Computed values

We ran r²SCAN on Ti₁₂In₂SnSi [P6̄m2] and found that its mean atomic volume is 17.3 A^3/atom.